Calculations on Ga7 In1 Nb8 O32 (Cm) with r²SCANh yield an energy of formation of -2.57 eV/atom. Calculations on O4 Sr1 W1 (P4/nbm) (spin polarization neglected) with DFT-r2SCAN yield an energy of formation of -2.84 eV/atom. When O4 Sr1 W1 (I41/a) is measured, the formation enthalpy is -393 kcal/mol (298 K). Calculations on Ca2 La2 Mg1 O12 Ti3 (P1) with DFT-r2SCAN yield an energy of formation of -3.49 eV/atom. Calculations on Cu1 S32 Ti15 (Cm) with DFT-r2SCAN yield an energy of formation of -1.36 eV/atom. Calculations on Ba1 F2 (P63/mmc) with DFT-r2SCAN yield an energy of formation of -4.10 eV/atom. In the lab, Ba1 F2 (Fm-3m) shows a formation enthalpy of -287.9 kcal/mol (298 K). With DFT-r2SCAN, we obtain for Na1 Se2 Tb1 (R-3m) an energy of formation of -2.00 eV/atom. Calculations on Ba1 In2 P2 (P21/m) with r²SCAN+rVV10 yield an energy of formation of -0.77 eV/atom. With DFT-HSE06, we obtain for ilmenite-type LiNbO3 an energy of formation of -2.63 eV/atom. Experimentally, LiNbO3 (R3c) has a formation enthalpy of -1338 kJ/mol. Calculations on HfTeSe (P21/m) with r²SCAN+D4 yield an energy of formation of -1.26 eV/atom. Calculations on Cu2 O5 S2 Sc2 Sr3 (I4/mmm) with r²SCAN+rVV10 yield an energy of formation of -2.70 eV/atom. With DFT (LDA), we obtain for Cr5 W4 (I4/mmm) an energy of formation of 0.11 eV/atom. Calculations on Au1 Ga1 Sr1 (P213) with r²SCAN+rVV10 yield an energy of formation of -0.68 eV/atom.